DFT results

formula; symmetry; case; theory; remark; result
Ga3AlO6; #148; electrons; r2SCAN + spin-orbit coupling; -; "maximum S²σ/τ at room temperature 2.2 ×10¹⁰ W/(m K² s); maximum S²σ/τ at 600 K 6.2 ×10¹⁰ W/(m K² s); maximum S²σ/τ at 900 K 11 ×10¹⁰ W/(m K² s)"
YNbRh2Sb2; #31; -; r²SCAN; -; "maximum thickness-shear-mode (TSM) coupling coefficient k² 0.4 %; maximum effective transverse piezoelectric stress constant of a clamped thin film 0.27 C/m2; maximum energy harvesting figure of merit 0.36 GPa"
SnNb3S6; P6322; -; PBEsol + spin-orbit coupling; -; ρ(300 K) 55.0 μΩ cm
Sr3InCrO6; #167; -; r2SCAN+U; -; "u_rms,∥c(O, 298 K) 0.075 angstrom; rms thermal displacement of O atoms normal to the c axis at 298 K 0.082 angstrom"
SrRh2B2; Fddd; -; r²SCAN; -; energy of the highest-frequency phonon mode 92 meV
CdZnSe2; #122; holes; r2SCAN + spin-orbit coupling; -; "maximum S²σ/τ at room temperature 6.7 ×10¹⁰ W/(m K² s); maximum S²σ/τ at 600 K 26 ×10¹⁰ W/(m K² s); maximum S²σ/τ at 900 K 51 ×10¹⁰ W/(m K² s)"
Pt2VS6; #2; evaluated at temperature T = 300 K; r2SCAN+rVV10; -; "a-axis phonon thermal conductivity κph 0.91 W m-1 K-1; lattice thermal conductivity along the b axis 3.5 W m-1 K-1; LTC along the c-axis 2.3 W m-1 K-1"
SrZnTeO5; #15; electrons; HSE06 + spin-orbit coupling; -; "Seebeck coefficient α for a doping density of 1e+18/cm³ at 900 K -511 μV K⁻¹; Seebeck coefficient α for a doping density of 1e+19/cm³ at 900 K -315 μV K⁻¹; Seebeck coefficient α for a doping density of 1e+20/cm³ at 900 K -138 μV K⁻¹"
caesium tetraphenylborate; #121; -; r2SCAN and r2SCAN+rVV10; -; "ordinary refractive index 1.645; index of refraction for c-polarized light 1.628"
Ca2RuH6; #225; -; HSE06; -; "electronic contribution to the dielectric constant 4.14; refractive index n 2.03; birefringence Δn 0.000; reflectivity below the band gap 0.116; electronic polarizability αe 11.3 Å³ per formula unit"
Cu2CdSiTeSe3; #8; -; r²SCAN; -; "single-crystal elastic constant C11 107 GPa; single-crystal elastic constant C12 34.7 GPa; single-crystal elastic constant C13 51.3 GPa; single-crystal elastic constant C22 104 GPa; single-crystal elastic constant C23 53.2 GPa; single-crystal elastic constant C33 78.9 GPa"
TaGa3; #139; -; r2SCAN + spin-orbit coupling; The undoped crystal's own electrons and holes change the coefficient by 10 μV/K or more up to 10²¹ per cm³ at 300 K, up to 10²¹ at 600 K and up to 10²¹ at 900 K, and the second set's often at heavier doping and lower temperature too. Those values, of which some even have their sign reversed, hang on the overlap, and on giving electrons and holes the same relaxation time. HSE06 gives these bands no gap; "intrinsic S at room temperature -16 μV K⁻¹; intrinsic S at 600 K -24 μV K⁻¹; intrinsic S at 900 K -30 μV K⁻¹"